Computed values

1. Hf<sub>3</sub>Pb<sub>4</sub>O<sub>10</sub> (space group I4/mmm, no. 139): MGGAC mean electron mass 0.41 electron masses
2. Y<sub>3</sub>SbO<sub>6</sub> (space group R-3, no. 148): r²SCAN mean electron mass 2.79 electron masses
3. ZnMgCd<sub>6</sub>S<sub>6</sub>Se<sub>2</sub> (space group Fmm2, no. 42): AK13 mean electron mass 0.29 electron masses
4. ZnAg<sub>2</sub>SiSeTe<sub>3</sub> (space group Cm, no. 8): r²SCAN mean electron mass 0.10 electron masses
5. TiBaO<sub>3</sub> (space group Amm2, no. 38), [010], [100] shear strain component = +4.5%: HSE06 mean electron mass 0.81 electron masses [experiment: unstrained TiBaO3 (P4mm): electron mass = 6.5 m_e]
6. Al<sub>3</sub>GaInY<sub>2</sub>As<sub>7</sub> (space group Cm, no. 8): r²SCAN mean electron mass 0.19 electron masses
7. Sn<sub>2</sub>Ba<sub>7</sub>Li<sub>2</sub>P<sub>12</sub>O<sub>40</sub> (space group P-1, no. 2): MS-PBEl mean electron mass 3.19 electron masses
8. C<sub>11</sub>H<sub>13</sub>ClN<sub>2</sub>O (space group P-1, no. 2), under uniaxial strain of +1.5% in the [100] direction, other dimensions fixed: r2SCAN+D3(BJ) (remark: doubtful) mean electron mass 5.00 electron masses